Simulation summary

keithconnite (Pd20Te7) by r²SCAN -> highest phonon frequency ω_max 190 cm-1, mean phonon frequency 109 cm-1, θD (from mean phonon frequency) 210 K, largest gap in the phonon spectrum 0 cm-1, zero-point vibrational energy (ZPVE) 20.3 meV per atom, specific heat cv at 298 K 0.217 kJ/(kg K)
rhombohedral magnesium gallium sulfide (MgGa2S4) in R-3m, rhombohedral, 300 K by r2SCAN+rVV10 -> intragranular κ_lat along the a axis (grain size 100 nm) 13 W/m-K, intragrain lattice thermal conductivity along b for a grain size of 100 nm 13 W/m-K, κL along c in a single 100 nm grain 0.93 W/m-K
hexagonal Ga1 O3 V1 in P63/mmc, hexagonal by r2SCAN+U (remark: has imaginary modes) -> softest phonon mode frequency (negative if unstable) -133 cm-1, highest phonon frequency ω_max 747 cm-1, highest Γ-point LO phonon wavenumber 735 cm-1
hexagonal Se3 Sn1 Te1 in P63mc, hexagonal by r2SCAN+rVV10 (remark: has imaginary modes) -> softest phonon mode frequency (negative if unstable) -17 cm-1